| Formula | Theory | Remark | log10 of the forward rate constant in s⁻¹ at 200 °C | log10 of the forward rate constant in s⁻¹ at 300 °C | log10 of the forward rate constant in s⁻¹ at 400 °C | log₁₀(k_−1/s⁻¹), reverse step, per site with θ = 1 for each reacting adsorbate, T = 300 °C |
|---|---|---|---|---|---|---|
| reaction MoH(Cp)* → Mo(Cp)* + H* on Mo(110) | harmonic transition-state theory on rev-vdW-DF2 | this method missed its lab check on barriers | 9.8 | 10.4 | 10.8 | 10.9 |